First-principles data

Au₂RbCs (P4/mmm, No. 123); PET-OMat-S (machine-learned potential); lowest zone-center optical phonon frequency (negative if imaginary): 32.61 cm^-1
NaLiO₂ (P4/mmm, No. 123); DFT (PBEsol); lowest zone-center optical phonon frequency (negative if imaginary): -120.0 cm^-1
Ga₂Ag₃Ni₃ (Pmmm, No. 47); MACE-MPA-0 (machine-learned potential); lowest zone-center optical phonon frequency (negative if imaginary): 66.83 cm^-1
rock salt TiC, uniaxial [001] strain of +2%, laterally clamped; MACE-MPA-0 (machine-learned potential); lowest zone-center optical phonon frequency (negative if imaginary): 410.6 cm^-1
Ba2ZrSnO6 (P4/mmm); DFT (PBEsol); lowest zone-center optical phonon frequency (negative if imaginary): 87.24 cm^-1
SnCo₂Ag (Pmm2, No. 25); MACE-MPA-0 (machine-learned potential); lowest zone-center optical phonon frequency (negative if imaginary): 62.23 cm^-1
MgPb2TeO6 (Fm-3m), -0.5% biaxial strain in the (001) plane; DFT (PBE); lowest zone-center optical phonon frequency (negative if imaginary): -116.5 cm^-1
Ba2Si (Fm-3m); DFT (PBE); lowest zone-center optical phonon frequency (negative if imaginary): 75.18 cm^-1
hexagonal diamond Si; DFT (r2SCAN); lowest zone-center optical phonon frequency (negative if imaginary): 110.6 cm^-1
Al₃Ga₃P₂N₄ (Cm, No. 8); PET-OMat-S (machine-learned potential); lowest zone-center optical phonon frequency (negative if imaginary): 136.9 cm^-1
GaInAs₂ (P3m1, No. 156); DFT (PBE); lowest zone-center optical phonon frequency (negative if imaginary): 45.06 cm^-1
SnHfO₄ (P4̄m2, No. 115); MACE-MPA-0 (machine-learned potential); lowest zone-center optical phonon frequency (negative if imaginary): -52.55 cm^-1